Computed values

LAK on r²SCAN geometries run on a-InGaZnO₄ cooled at a rate of 270 × 10¹² K/s, O atom (bonded to 2 In and 1 Ga; 3.53 Å from the defect) at interstitial H (charge +1; as a hydroxyl; nearest metals Ga at 2.3 Å, In at 2.5 Å, Ga at 2.5 Å, Zn at 2.6 Å and Ga at 2.7 Å) (remark: such values missed their lab check; a learned potential made the glass) finished: NQCC C_Q for ¹⁷O = 5.30 MHz